Calculated properties

Formula	Symmetry	Case	Theory	Surface formation energy [J/m2]
CuBa2GeSi2	Fmmm	(011) slab	r²SCAN	0.78
ψ-In2Au3	-	(10-11) slab	r²SCAN+rVV10	1.10
CsAlF4	P-62m	(11-21) surface	r²SCAN+rVV10	0.51
Pt3RhSb8	P2/m	(001) slab	r²SCAN+rVV10	1.25
Ca2BaO3	P-3m1	(10-11) slab	r²SCAN	0.64
Ru4TaHf3	P4/mmm	(110) slab	r²SCAN	2.31
Pb2CuZr6	P-62m	(20-21) slab	r²SCAN	1.61
AlAg3	R3	(21-31) slab	r²SCAN	1.17